## H/Si(110) at a coverage of one H on every top-layer Si atom, etch step (*Si)(*SiH)SiF2 + HF(g) + NH3(g) → (*Si)SiF3 + *SiH2 + NH3(g) (HF breaking the Si-Si chain bond, with NH3 as the proton's relay; once the site has reacted with 1 HF), periodic slab with a lateral area of 1.25 nm²
r2SCAN+rVV10 results
length of the new Si-F bond in the product: 1.59 Å
length of the new Si-H bond in the product: 1.48 Å

## non-crystalline SiO2 bearing 4.1 fluorine atoms per nm², etch step (*O)2SiF2 + CHF3(g) → (*O)SiF3 + *OCHF2 (CHF3 breaking the Si-O back bond), Si site with initial bond lengths Si-F 1.56, 1.58 Å and Si-O 1.60, 1.61 Å, breaking the 1.61 Å bond, 1.45 nm² cell
r2SCAN+rVV10 results
remark: one patch of a glass that a learned potential made; one site of one small amorphous model; the surface is metastable, as it has a lower form
length of the new Si-F bond in the product: 1.57 Å
length of the new O-C bond in the product: 1.38 Å

## β-Si3N4(0001) with 6.0 NH2 and 6.0 NH per nm², etch step (*N)2(*NH)SiF + HF(g) → (*N)(*NH)SiF2 + *NH (HF breaking the Si-N back bond (to *N)), 1.50 nm² cell
r2SCAN+rVV10 results
length of the new Si-F bond in the product: 1.60 Å
length of the new N-H bond in the product: 1.01 Å

## (100)-oriented Si0.5Ge0.5 with a 2×1 surface whose dimer atoms each carry one H, etch step (*GeH)(*Si)2SiF + HF(g) + H2O(g) → (*GeH)(*Si)SiF2 + *SiH + H2O(g) (HF breaking the Si-Si back bond, with H2O as the proton's relay), Si site with initial bond lengths Si–F 1.62 Å, Si–Si 2.35 and 2.36 Å, Si–Ge 2.46 Å, cleavage of the 2.36 Å bond, 1.22 nm² surface cell
r2SCAN+rVV10 results
remark: one random arrangement of the alloy
length of the new Si-F bond in the product: 1.60 Å
length of the new Si-H bond in the product: 1.49 Å